Simulation summary

AlInO2 (I4mm) by PBEsol => calculated electronic band gap 2.29 eV
AgLa2Y (P4mm), on the lattice of MgLa2Y by HISS+SOC => calculated electronic band gap 0.00 eV
Mg2Nb2O7 (C2/m) by LDA => electron effective mass 1.76 mₑ
InSb-IV (Cmcm), +2.4% uniaxial strain along [001] by r2SCAN => calculated electronic band gap 0.00 eV; vs expt.: unstrained InSb (sphalerite, F-43m): band gap = 0.18 eV (at Γ)